ordered Cu₂Zn₀.₅Cd₀.₅GeSSe₃ (space group Cm, No. 8), under an applied pressure of 1.5 GPa by HSE06 hybrid DFT → average volume per atom 21.4 Å³/atom
ordered Hf₀.₂₅Zr₀.₇₅S₁.₅Se₀.₅ (space group R3̄m, No. 166) by HSE06 hybrid DFT → average volume per atom 24.2 Å³/atom
InTi₇ (space group Cmmm, No. 65), under an applied pressure of 3 GPa by DFT (PBEsol) → average volume per atom 16.7 Å³/atom
ordered Rb₀.₈Cs₀.₂H (space group R3̄m, No. 166) by r2SCAN meta-GGA → average volume per atom 28.1 Å³/atom
InWV (space group P3m1, No. 156) by TPSS → average volume per atom 16.3 Å³/atom
Sc5Ag4In (space group P4/mmm), +1.5% biaxial strain in the (001) plane by r2SCAN meta-GGA → average volume per atom 20.7 Å³/atom
Sc₂LuMg₃N₃O₃ (space group C2/m, No. 12) by DFT (PBEsol) → average volume per atom 10.9 Å³/atom
Ru₃V₂ (space group I4/mmm, No. 139) by DFT (PBEsol) → average volume per atom 13.3 Å³/atom